Task: estimate the r2SCAN meta-GGA result for CePt3B [P4mm].
Answer: formation enthalpy -0.97 eV per atom

Task: estimate the r2SCAN meta-GGA result for tetragonal NbFeRh2 [P4/mmm].
Answer: net magnetic moment μ 0.67 μB/atom